1. Ca/Zr co-substituted AlN in the layered hexagonal phase, kept flat, with cation-site fractions of 8.33% and 8.33%, respectively, epitaxial constraint: wurtzite-phase (0001), biaxial strain +3%, single quasirandom configuration, Al40Ca4Zr4N48: LDA (remark: not checked against measurements) ΔE vs. wurtzite film 140.8 meV per formula unit
2. Ca-doped layered hexagonal ZnO (8.33% of cation sites, layers held flat), epitaxial constraint: wurtzite-phase (0001), biaxial strain +1%, single quasirandom configuration, Zn44Ca4O48: HSE06 on r²SCAN+rVV10 geometries (remark: not checked against measurements) ΔE vs. wurtzite film 206.4 meV per formula unit
3. layered hexagonal (held flat) ZnO with Cd on 8.33% of the cation sites, clamped to the wurtzite phase's (0001) plane at 0% biaxial strain, one quasi-random Zn44Cd4O48 cell: HSE06 on r²SCAN+rVV10 geometries (remark: not checked against measurements) ΔE vs. wurtzite film 291.0 meV per formula unit
4. In-doped layered hexagonal GaN (16.7% of cation sites, layers held flat), epitaxial constraint: wurtzite-phase (0001), biaxial strain 0%, single quasirandom configuration, Ga40In8N48: r²SCAN+rVV10 (remark: not checked against measurements) ΔE vs. wurtzite film 552.3 meV per formula unit